DFT results

We ran rVV10 on SnMnSe$_{4}$ [P2/m] (remark: without LO-TO splitting) and found that its highest optical phonon frequency at Γ is 249 cm⁻¹.

When RuCoSrGe$_{2}$(100) [I$\bar{4}$m2] (film thickness 8.2 Å) is calculated with r²SCAN, the electron affinity is 4.0 eV.

We ran HSE on Ni$_{2}$ScSb(11$\bar{2}$0) [P6$_{3}$/mmc] (film thickness 10.5 Å) (remark: doubtful: it includes the strain energy of another functional's geometry) and found that its γ$_{surf}$ is 1.5 J/m2.

When an atomically thin sheet of SnZrHf$_{2}$S$_{8}$ [C2/m] (1 ML) is calculated with rVV10, the electron affinity is 5.8 eV.

When Hf substituting for Zr in Mg3Zr2 [R-3m] (1 in 14) is calculated with r2SCAN+D3(BJ), the ΔE$_{sub}$ is 0.0 eV.

When Zn incorporated on the Cu sublattice in HfCuTlSe$_{3}$ [Cmcm] (sublattice concentration 1/6) is calculated with GGA-PBEsol, the ΔE$_{sub}$ is 0.2 eV.

We ran vdW-DF2 on a neutral Cu monovacancy (site 1 of 3) in In$_{2}$Cu$_{9}$Mg [C2/m] (36-atom supercell) and found that its electronic DOS in a window of about ±0.4 eV centered on the Fermi energy is 0.354 states/eV per atom.

We ran GGA-PBEsol on BaSbGaS4 [P21/m] and found that its lattice constant a is 6.754 Å, its unit cell dimension b is 6.667 Å and its cell length c is 8.382 Å.